First-principles data

According to HISS, a near-interface Si dangling-bond defect backed by one Si and two O in SiO2 on Si(001) (model 2) (0.9 Å into the a-SiO2 layer from interface 1, EF at EV(Si), reference: H2 molecules) (remark: one site in one model; a nearby site is lower; a lower state of another sort isn't counted; not checked against measurements) has a formation energy in charge state 0, referenced to the H-passivated site of 1.55 eV and a formation energy in charge state -1, referenced to the H-passivated site of 3.23 eV.